Calculated properties

Crystal & System & Method & Remark & Bader atomic charge q(Ni) in the electronic ground state [e] & Bader atomic charge q(Ni) in the core-hole final state, hole charge counted [e] \\
\hline
bare NiSi(010), in the setting Pnma, whose b is the shortest axis & surface Ni atom (bonded to 4 Si, and to C of the adsorbate; 0.2 Å above the adsorbate-free surface's top heavy atom) beside intact adsorbed Mo(CO)6, coverage 0.89 per nm² & r2SCAN on r2SCAN+rVV10 geometries & the thin slab distorts; the surface is metastable, as it has a lower form; at best metastable, as a reacted form is lower; a bond of the surface opens & -0.22 & 0.05 \\